Simulation summary

crystal; symmetry; system; theory; result
monoclinic Sr₇GdAg₈SiO₄(AsO₄)₇; No. 8; -; r2SCAN; "density 5.47 g/cm³; decomposition energy ΔE_d (compound minus competing phases) 48 meV/atom; atomization energy per atom 4.69 eV atom⁻¹"
hexagonal VRe₃C₂(20-23) surface; No. 194; -; PBEsol; surface energy per unit area 3.5 J m-2
trigonal SrGeTeO₆; No. 149; -; r2SCAN; formation enthalpy -2.0 eV atom⁻¹
antiperovskite Ni₃ZnN; -; -; PBEsol; bulk modulus 223 GPa
monoclinic Sr₂ZnO₃; No. 15; -; HSE06; "computed E_g (direct) 4.16 eV; computed band-gap energy (incl. SOC) 4.16 eV"
Be3Se2S; Cmc21; -; r2SCAN+rVV10; computed bandgap energy 3.7 eV
cubic WC (tungsten carbide); No. 221; -; r2SCAN; net spin moment 0.0 μB per atom
LaPrHo2Sb2Se2; I4/mmm; -; r2SCAN; "density 7.28 g/cm³; decomposition energy ΔE_d (compound minus competing phases) 29 meV/atom; density of states at the Fermi level 0.35 per eV per atom"
tetragonal BaLaPd₄GeSi₃; No. 127; -; r2SCAN; formation enthalpy -0.8 eV atom⁻¹
TlTiTaO6; P21/c; -; r2SCAN+U; bulk modulus 166 GPa
tetragonal AgCu₄I₅; No. 82; interstitial H (Hᵢ); r2SCAN, against HSE06's band edges; "donor energy level below the bottom of the conduction band 2.47 eV; acceptor level position above E_v 1.05 eV; ionisation energy of the defect's deepest level with respect to the closer band edge 1.05 eV; E_f(H_i⁺, E_F = E_VBM) 1.47 eV"
tetragonal Li₂MgSiSe₄; No. 82; -; r2SCAN; volume 24 A^3/atom